- hydroxylated (101) face of α-cristobalite SiO2 with 4.9 OH nm⁻² present as single silanols, band of the rock of CH3 bonded to C (mixed with the Hf-N stretch of N bonded to two C and Hf; symmetric N-C stretch of CH2 bonded to C and N; the 5th highest in wavenumber of 7 such; one mode per cell) at the reacting site after the step O-H* + Hf(NEt2)4 → O-Hf(NEt2)3* + HNEt2, supercell cross-section 1.6 nm²: r²SCAN+rVV10 (remark: not checked against measurements; the product may have lower forms) IR intensity per cell from the dynamic dipole normal to the surface 5.2 km/mol
- amorphous In-Ga oxide (In:Ga = 1:5), Ga atom (neighbours O at 1.79, 1.83, 1.84 and 1.86 Å; nearest metal Ga at 2.71 Å; 2.2 Å from the defect) at an O vacancy (charge +2; the missing O was bonded to 1 In and 2 Ga; nearest metals Ga at 2.2 Å, Ga at 2.4 Å, Ga at 2.8 Å, Ga at 2.8 Å and In at 2.9 Å): LAK on r²SCAN geometries (remark: such values missed their lab check; a learned potential made the glass) C_Q(⁷¹Ga) -12.4 MHz, η (EFG) 0.81
- interstitial hydrogen in amorphous indium tantalum oxide (In:Ta = 5:1), site average, EF at the conduction-band edge, referenced to ½H2: HSE06 (remark: a learned potential made the glass; not checked against measurements; single trapped electrons weren't searched, and may be lower in hybrids) formation energy in charge state +1 -0.62 eV, formation energy in charge state -1 (hydride configurations only for charge -1) 1.05 eV
- monoclinic (P21/c) ZrO2 with Ce on 12.5% of the cation sites, with the dopants filling adjacent cation planes in turn, normal to the polar phase's a axis, stress-free, Zr28Ce4O64 cell: HSE06 (remark: not checked against measurements) calculated band gap (counting any defect levels) 4.0 eV
- hydroxylated monoclinic HfO2(-111), with 2.3 terminal OH, 2.3 bridging OH and 2.3 H2O per nm², reaction O-H* + Zr(NMe2)4 → O-Zr(NMe2)3* + HNMe2 (first ligand exchange), 1.31 nm² cell: ωB97M-V//r²SCAN+rVV10 (remark: not checked against measurements; other bonds change too) adsorption energy of the reactant before it reacts (negative values mean binding) -1.69 eV, energy of the separated products relative to the separated reactants -2.21 eV, E_rxn with the gaseous product still adsorbed, relative to the separated reactants -2.02 eV
- lone Mn adatom on biaxially stretched single-layer WSe2 (1.5% tensile strain): r²SCAN+rVV10 d_min(adatom–Se) at the saddle point of the lowest-energy hopping path 2.75 angstrom, saddle-point height over the outermost atom of the clean surface, lowest-energy hopping path 2.18 angstrom, q_Bader at the saddle point of the easiest hop 0.48 e, abs(ms) of the adatom from Hirshfeld partitioning, saddle point of the lowest-barrier hop 5.24 Bohr magnetons
- hydrogen-terminated silicon (110) with one Si-H bond per top-layer atom, etch step (*Si)(*SiH)2SiF + HF(g) + H2O(g) → (*Si)(*SiH)SiF2 + *SiH2 + H2O(g) (HF breaking the Si-Si chain bond, with H2O as the proton's relay), supercell cross-section 1.25 nm²: r²SCAN+rVV10 μ⊥(TS) − μ⊥(initial surface) per cell, positive toward the vacuum 0.15 e Å, charge q on the reacting F at the TS geometry by Hirshfeld partitioning -0.21 e, charge q on the reacting O at the TS geometry by Hirshfeld partitioning -0.15 e, change in perpendicular dipole moment per cell from the starting surface to the end of the step (positive towards the vacuum, any evolved gas removed) -0.04 e Å
- zircon-type ZrSiO4, N on the O site paired with N on the O site, charge +1, spin 1/2, about C1 symmetry, nucleus: N with 1 N at 1.36 Å, 1 Si at 1.77 Å and 2 Zr at 2.25 to 2.43 Å, part of the defect, 1.36 Å from the atom with the most spin: r²SCAN on HSE06 geometries (remark: a lower, rearranged state exists) ¹⁴N NQCC 4.21 MHz, spin density integrated over the atom's Voronoi cell 0.238 electrons